formula	space group	case	functional	remark	ΔH<sub>f</sub> [eV/atom]
tetragonal Ca<sub>2</sub>LuGeN	#123	-	LAK	doubtful: it includes the strain energy of another functional's geometry	-0.97
TaNi3AlGa	Pmmm	2 + 2 superlattice	r²SCAN	-	-0.43
MgCdAt4	P2221	4 + 4 superlattice	PET-MAD-S 1.6 (machine-learned potential)	doubtful: it relaxed to a cell whose proportions differ from the given one's by over 8%	-0.89
monoclinic intermetallic Fe<sub>3</sub>Co<sub>3</sub>Pt<sub>2</sub>	#11	superlattice period 2 + 2	r²SCAN	doubtful: it includes the strain energy of another functional's geometry	-0.08